First-principles data

| Crystal | System | Functional | Remark | CBM depth below vacuum [eV] |
|---|---|---|---|---|
| ZrSnS2Se2 | sheet | HSE | doubtful: the step to a band edge, which was taken from another method's bands, may not hold here | 6.09 |
| AgP2BiSe6 | atomically thin sheet, both in-plane lattice constants changed by +3% | GGA-PBE | - | 4.39 |
| Ge2PBr | sheet | optB88-vdW | doubtful | 5.49 |
| LiBr | atomically thin sheet | vdW-DF | - | 1.69 |
| InBr | atomically thin sheet | HSE06@PBE | - | 2.46 |
| WMo3O12 | atomically thin sheet, both in-plane lattice constants changed by -2% | r²SCAN | doubtful | 7.39 |
| InScSTe2 | sheet, +1% biaxial strain in its plane | HSE | doubtful | 4.51 |
| WMoS4 | atomically thin sheet | GGA-PBE | - | 4.08 |
| GaS | atomically thin sheet | GGA-PBEsol | - | 3.86 |
| AlN | sheet | GGA-PBE | - | 2.41 |
| NiIBr | atomically thin sheet, both in-plane lattice constants changed by +1% | GGA-PBEsol | doubtful | 4.77 |
| InSbSeTe2 | sheet | LDA | doubtful | 5.10 |
| BiSbSeTe2 | atomically thin sheet, uniaxial strain εyy = +0.8%, y in-plane and ⊥ shortest lattice vector | GGA-PBEsol | - | 4.69 |
| YInTe2Cl2 | atomically thin sheet, both in-plane lattice constants changed by +1.2% | GGA-PBEsol | doubtful | 4.02 |
| As2S3 | sheet, on the lattice of As2Se3 | PBE0@PBE | - | 4.49 |
| Bi2Se2Te | atomically thin sheet | HSE06@PBE | doubtful | 4.89 |
| SnBiSbSe4 | atomically thin sheet | PBE+D3(BJ) | doubtful | 4.93 |
| BiSb3Te6 | atomically thin sheet | HSE06@PBE | - | 3.97 |
| SnSe | atomically thin sheet, with the lattice vectors of PbSe | GGA-PBE | - | 3.59 |
| Hf4ZrS10 | atomically thin sheet | GGA-PBE | - | 5.22 |
| HfSn3S8 | atomically thin sheet, both in-plane lattice constants changed by -1% | LDA | - | 5.93 |
| HfSnSeS3 | atomically thin sheet, εxx = +2%, other strain components zero, x ∥ shortest lattice vector | GGA-PBEsol | - | 6.24 |
| SbGaSe2Te | atomically thin sheet, both in-plane lattice constants changed by +0.5% | r²SCAN | doubtful | 4.28 |
| InGaSe2 | atomically thin sheet, both in-plane lattice constants changed by +1% | BLYP | - | 4.73 |
| CdSb2SnS6 | atomically thin sheet | r²SCAN | - | 4.71 |
| Ge2S3Se | sheet | GGA-PBEsol | doubtful | 5.85 |
| PbZrBr6 | atomically thin sheet, both in-plane lattice constants changed by -3% | r²SCAN | - | 4.18 |
| BePS3 | atomically thin sheet | revPBE | - | 3.72 |
| In2SeS | atomically thin sheet | GGA-PBEsol | doubtful | 4.42 |
| In5GaSe6 | atomically thin sheet, both in-plane lattice constants changed by -0.75% | PBE0@PBE | doubtful | 3.75 |
| HfSnS4 | atomically thin sheet | LDA | - | 6.50 |
| Hf3S5Te | atomically thin sheet | r²SCAN | - | 4.93 |